DFT results

Calculations on a neutral vacant Ge site (next to 1 Ge and 3 Sn) in Ge<sub>4</sub>Si<sub>3</sub>Sn [P3m1] (pure-element reservoirs, 32-atom supercell) with PBE (remark: doubtful: it includes the strain energy of another functional's geometry) yield a formation energy of 0.27 eV.
With PBE, we obtain for a neutral H interstitial defect in orthorhombic lanthanum tantalate (pure-element reservoirs, 24-atom supercell) (remark: doubtful: it includes the strain energy of another functional's geometry) a formation energy of 1.44 eV.